At the hybrid DFT (HSE06) level, the (11-20) CaNbO3 surface (space group No. 161) (11.1 Å film) (remark: doubtful: it includes the strain energy of another functional's geometry) shows an E_surf of 1.11 J m⁻².
According to r²SCAN+D4+SOC, the (110) BaZnOS surface (space group No. 29) (10.2 Å film) (remark: doubtful: it includes the strain energy of another functional's geometry) has an E_surf of 0.55 J m⁻².
At the HISS level, the (100) NiAu2In surface (space group No. 139) (8.1 Å film) (remark: doubtful: it includes the strain energy of another functional's geometry) shows an E_surf of 1.15 J m⁻².
At the DFT (r2SCAN) level, the (100) surface of LaPdCuSn2 (space group P4/nmm) (6.7 Å film) shows an E_surf of 1.12 J m⁻².
According to hybrid DFT (HSE06), the (10-10) CePtIn surface (space group No. 189) (13.0 Å film) (remark: doubtful: it includes the strain energy of another functional's geometry) has an E_surf of 1.43 J m⁻².
At the DFT (PBEsol) level, the (110) ordered W1.5Mo0.5Cr surface (space group No. 123) (8.6 Å film) shows an E_surf of 3.37 J m⁻².
According to HSEsol, the (010) Ca3Ni2Ga3 surface (space group No. 12) (6.1 Å film) (remark: doubtful: it includes the strain energy of another functional's geometry) has an E_surf of 1.27 J m⁻².
At the r²SCAN+D3(BJ) level, the (110) Bi2Ge2O7 surface (space group No. 12) (5.7 Å film) shows an E_surf of 0.82 J m⁻².
At the EAM (force field) level, the (10-10) Au5Cu surface (space group No. 189) (8.5 Å film) shows an E_surf of 1.24 J m⁻².
According to r²SCAN+rVV10+SOC, the (110) ZrAuZn2 surface (space group No. 216) (11.4 Å film) has an E_surf of 1.51 J m⁻².
According to DFT (PBEsol), the (11-20) surface of Ba2TlPCl2 (space group P-6m2) (6.7 Å film) has an E_surf of 0.43 J m⁻².
According to PET-OMat-S (machine-learned potential), the (100) HfZrCN surface (space group No. 119) (9.2 Å film) has an E_surf of 1.33 J m⁻².
According to SCAN, the (010) surface of Bi2Te2Se (space group P21/m) (10.8 Å film) (remark: doubtful: it includes the strain energy of another functional's geometry) has an E_surf of 0.26 J m⁻².
At the MACE-MPA-0 (machine-learned potential) level, the (101) BaIn2Te4 surface (space group No. 125) (10.9 Å film) shows an E_surf of 0.32 J m⁻².
According to MEAM (force field), the (110) Mn3Co surface (space group No. 123) (5.9 Å film) has an E_surf of 1.58 J m⁻².
At the r²SCAN+rVV10 level, the (110) V5MnRu4 surface (space group No. 123) (8.3 Å film) (remark: doubtful: it includes the strain energy of another functional's geometry) shows an E_surf of 2.99 J m⁻².
At the DFT (r2SCAN) level, the (11-20) SrPdSb surface (space group No. 194) (11.2 Å film) shows an E_surf of 0.94 J m⁻².
At the SevenNet-0 (machine-learned potential) level, the (110) RuIr8 surface (space group No. 139) (22.9 Å film) shows an E_surf of 2.73 J m⁻².
According to WC, the (110) Y5CuIn4 surface (space group No. 123) (4.9 Å film) (remark: doubtful: it includes the strain energy of another functional's geometry) has an E_surf of 1.11 J m⁻².
At the r²SCAN+SOC level, the (010) Ti2NbMo3 surface (space group No. 38) (6.5 Å film) (remark: doubtful: it includes the strain energy of another functional's geometry) shows an E_surf of 2.62 J m⁻².
At the DFT (PBEsol) level, the (110) SnSeTe surface (space group No. 12) (11.4 Å film) shows an E_surf of 0.32 J m⁻².
At the SevenNet-0 (machine-learned potential) level, the (110) Sc5PdNi4 surface (space group No. 123) (8.9 Å film) shows an E_surf of 1.07 J m⁻².
At the AM05 level, the (10-10) LaCuIn surface (space group No. 189) (19.3 Å film) (remark: doubtful: it includes the strain energy of another functional's geometry) shows an E_surf of 1.28 J m⁻².
At the MACE-MPA-0+D3(BJ) (machine-learned potential) level, the (110) B2CS surface (space group No. 122) (7.3 Å film) shows an E_surf of 1.12 J m⁻².